First-principles data

## low-density a-InGaZnO₄ (ρ = 5.53 g/cm³), O atom (neighbours Ga at 1.80 Å (which has 3 O), Zn at 1.98 Å (4 O), In at 2.20 Å (4 O); 2.89 Å from the defect) at an O vacancy holding one H (charge 0; as H on metal; the missing O was bonded to 1 In, 2 Ga and 1 Zn; nearest metals Ga at 1.8 Å, In at 2.5 Å, Ga at 2.6 Å, Zn at 2.6 Å and Zn at 3.3 Å)
r2SCAN results
remark: not checked against measurements; a learned potential made the glass; it may ionize in a larger cell; this form is never the stable one in HSE06
contact hyperfine parameter for O-17: -42.9 MHz
smallest-magnitude principal component of the oxygen-17 hyperfine interaction: -33.1 MHz
oxygen-17 principal hyperfine parameter A of intermediate magnitude: -33.1 MHz
principal value of A(¹⁷O) with the largest magnitude: -62.6 MHz

## amorphous indium gallium zinc oxide with an atomic ratio of In:Ga:Zn = 3:1:1, O atom (neighbours Ga at 1.85 Å (which has 3 O), In at 2.26 Å (6 O), In at 2.35 Å (6 O), In at 2.51 Å (7 O); 3.23 Å from the defect) at an O vacancy (charge +1; the missing O was bonded to 3 In and 1 Ga; nearest metals In at 1.9 Å, Ga at 2.0 Å, In at 2.7 Å, In at 2.7 Å and In at 3.6 Å)
HSE06 on r2SCAN geometries results
remark: not checked against measurements; a learned potential made the glass; this form is never the stable one in HSE06
contact hyperfine parameter for O-17: -23.2 MHz
smallest-magnitude principal component of the oxygen-17 hyperfine interaction: -15.1 MHz
oxygen-17 principal hyperfine parameter A of intermediate magnitude: -15.2 MHz
principal value of A(¹⁷O) with the largest magnitude: -39.3 MHz

## amorphous indium gallium zinc oxide with an atomic ratio of In:Ga:Zn = 2:1:1, O atom (neighbours Zn at 1.95 Å (which has 4 O), In at 2.27 Å (4 O), In at 2.30 Å (6 O), In at 2.35 Å (6 O); 3.31 Å from the defect) at an O vacancy (charge +1; the missing O was bonded to 2 In and 1 Ga; nearest metals In at 2.0 Å, In at 2.1 Å, Ga at 2.8 Å, Zn at 3.7 Å and Ga at 3.8 Å)
r2SCAN results
remark: not checked against measurements; a learned potential made the glass; this form is never the stable one in HSE06
contact hyperfine parameter for O-17: -40.1 MHz
smallest-magnitude principal component of the oxygen-17 hyperfine interaction: -29.9 MHz
oxygen-17 principal hyperfine parameter A of intermediate magnitude: -30.1 MHz
principal value of A(¹⁷O) with the largest magnitude: -60.2 MHz

## amorphous In-Ga-Zn oxide (In:Ga:Zn = 1:3:2), O atom (neighbours Ga at 1.84 Å (which has 3 O), Ga at 1.92 Å (5 O), Zn at 2.12 Å (4 O), In at 2.58 Å (6 O); 3.24 Å from the defect) at an O vacancy (charge +1; the missing O was bonded to 2 Ga and 1 Zn; nearest metals Ga at 1.9 Å, Ga at 1.9 Å, Zn at 2.8 Å, Ga at 3.2 Å and Ga at 3.3 Å)
HSE06 on r2SCAN geometries results
remark: not checked against measurements; a learned potential made the glass; this form is never the stable one in HSE06
contact hyperfine parameter for O-17: -22.2 MHz
smallest-magnitude principal component of the oxygen-17 hyperfine interaction: -5.4 MHz
oxygen-17 principal hyperfine parameter A of intermediate magnitude: -5.6 MHz
principal value of A(¹⁷O) with the largest magnitude: -55.7 MHz

## non-crystalline Ga-Zn oxide of metal composition Ga:Zn = 1:2, O atom (neighbours Ga at 1.87 Å (which has 4 O), Ga at 1.89 Å (4 O), Ga at 2.00 Å (4 O); 2.35 Å from the defect) at an O vacancy (charge +1; the missing O was bonded to 1 Ga and 2 Zn; nearest metals Ga at 1.7 Å, Zn at 1.9 Å, Zn at 2.3 Å, Ga at 3.0 Å and Ga at 3.5 Å)
r2SCAN results
remark: not checked against measurements; a learned potential made the glass; this form is never the stable one in HSE06
contact hyperfine parameter for O-17: -82.0 MHz
smallest-magnitude principal component of the oxygen-17 hyperfine interaction: -66.0 MHz
oxygen-17 principal hyperfine parameter A of intermediate magnitude: -66.0 MHz
principal value of A(¹⁷O) with the largest magnitude: -114 MHz

## non-crystalline In-Zn oxide of metal composition In:Zn = 1:2, O atom (neighbours Zn at 1.93 Å (which has 4 O), Zn at 1.96 Å (4 O), In at 2.05 Å (4 O); 3.01 Å from the defect) with the most spin in its sphere at an O vacancy (charge +1; the missing O was bonded to 1 In and 2 Zn; nearest metals Zn at 1.9 Å, Zn at 1.9 Å, In at 2.1 Å, Zn at 3.3 Å and Zn at 3.4 Å)
LAK on r2SCAN geometries results
remark: not checked against measurements; a learned potential made the glass; this form is never the stable one in HSE06
contact hyperfine parameter for O-17: -55.0 MHz
smallest-magnitude principal component of the oxygen-17 hyperfine interaction: -40.7 MHz
oxygen-17 principal hyperfine parameter A of intermediate magnitude: -41.2 MHz
principal value of A(¹⁷O) with the largest magnitude: -83.0 MHz

## non-crystalline In-Ga oxide of metal composition In:Ga = 1:5, O atom (neighbours Ga at 1.81 Å (which has 3 O), Ga at 1.89 Å (4 O), In at 2.12 Å (6 O); 3.2 Å from the defect) at an O vacancy (charge +1; the missing O was bonded to 3 Ga; nearest metals Ga at 1.8 Å, Ga at 2.2 Å, Ga at 2.4 Å, Ga at 3.4 Å and Ga at 3.5 Å)
HSE06 on r2SCAN geometries results
remark: not checked against measurements; a learned potential made the glass; this form is never the stable one in HSE06
contact hyperfine parameter for O-17: -46.4 MHz
smallest-magnitude principal component of the oxygen-17 hyperfine interaction: -31.7 MHz
oxygen-17 principal hyperfine parameter A of intermediate magnitude: -32.1 MHz
principal value of A(¹⁷O) with the largest magnitude: -75.5 MHz

## amorphous In-Ga-Zn oxide (In:Ga:Zn = 1:1:4), O atom (neighbours Zn at 1.99 Å (which has 4 O), Zn at 2.16 Å (5 O), In at 2.21 Å (5 O), In at 2.22 Å (6 O); 2.57 Å from the defect) with the most spin in its sphere at interstitial H (charge 0; as H on metal; nearest metals Zn at 1.7 Å, Zn at 1.7 Å, Zn at 3.3 Å, Ga at 3.4 Å and In at 3.5 Å)
HSE06 on r2SCAN geometries results
remark: a learned potential made the glass; the structure isn't a minimum in HSE06; this form is never the stable one in HSE06
contact hyperfine parameter for O-17: -22.0 MHz
smallest-magnitude principal component of the oxygen-17 hyperfine interaction: 18.0 MHz
oxygen-17 principal hyperfine parameter A of intermediate magnitude: 19.0 MHz
principal value of A(¹⁷O) with the largest magnitude: -104 MHz

## non-crystalline Ga-Zn oxide of metal composition Ga:Zn = 1:5, O atom (neighbours Ga at 1.85 Å (which has 3 O), Zn at 1.95 Å (4 O), Zn at 1.95 Å (3 O); 2.36 Å from the defect) at an O vacancy holding one H (charge 0; as H on metal; the missing O was bonded to 1 Ga and 3 Zn; nearest metals Ga at 1.7 Å, Zn at 2.0 Å, Zn at 2.0 Å, Zn at 2.2 Å and Zn at 3.1 Å)
r2SCAN results
remark: not checked against measurements; a learned potential made the glass; this form is never the stable one in HSE06
contact hyperfine parameter for O-17: -33.6 MHz
smallest-magnitude principal component of the oxygen-17 hyperfine interaction: -24.5 MHz
oxygen-17 principal hyperfine parameter A of intermediate magnitude: -24.7 MHz
principal value of A(¹⁷O) with the largest magnitude: -51.5 MHz

## amorphous Ga-Zn oxide (Ga:Zn = 2:1), O atom (neighbours Zn at 1.95 Å (which has 4 O), Zn at 2.03 Å (4 O), Zn at 2.04 Å (3 O), Zn at 2.19 Å (5 O); 2.46 Å from the defect) with the most spin in its sphere at interstitial H (charge 0; as H on metal; nearest metals Zn at 1.7 Å, Zn at 1.8 Å, Zn at 2.1 Å, Ga at 3.3 Å and Ga at 3.5 Å)
LAK on r2SCAN geometries results
remark: a learned potential made the glass; this form is never the stable one in HSE06
contact hyperfine parameter for O-17: -39.0 MHz
smallest-magnitude principal component of the oxygen-17 hyperfine interaction: 3.0 MHz
oxygen-17 principal hyperfine parameter A of intermediate magnitude: 3.0 MHz
principal value of A(¹⁷O) with the largest magnitude: -123 MHz

## am-Ga₂O₃, O atom (neighbours Ga at 1.82 Å (which has 4 O), Ga at 1.83 Å (4 O); H at 2.03 Å; 2.03 Å from the defect) with the most spin in its sphere at interstitial H (charge 0; as H on metal; nearest metals Ga at 1.8 Å, Ga at 2.2 Å, Ga at 2.6 Å, Ga at 2.8 Å and Ga at 3.4 Å)
HSE06 on r2SCAN geometries results
remark: a learned potential made the glass; this form is never the stable one in HSE06
contact hyperfine parameter for O-17: -26.0 MHz
smallest-magnitude principal component of the oxygen-17 hyperfine interaction: 39.0 MHz
oxygen-17 principal hyperfine parameter A of intermediate magnitude: 40.0 MHz
principal value of A(¹⁷O) with the largest magnitude: -156 MHz

## amorphous indium gallium zinc oxide with an atomic ratio of In:Ga:Zn = 1:3:6, O atom (neighbours Ga at 1.83 Å (which has 4 O), Zn at 1.97 Å (4 O), Zn at 2.10 Å (4 O), Zn at 2.25 Å (5 O); 2.92 Å from the defect) at an O vacancy (charge +1; the missing O was bonded to 1 Ga and 3 Zn; nearest metals Zn at 1.7 Å, Zn at 1.7 Å, Zn at 2.5 Å, Ga at 2.8 Å and Zn at 3.1 Å)
r2SCAN results
remark: not checked against measurements; a learned potential made the glass; this form is never the stable one in HSE06
contact hyperfine parameter for O-17: -51.9 MHz
smallest-magnitude principal component of the oxygen-17 hyperfine interaction: -45.1 MHz
oxygen-17 principal hyperfine parameter A of intermediate magnitude: -45.2 MHz
principal value of A(¹⁷O) with the largest magnitude: -65.4 MHz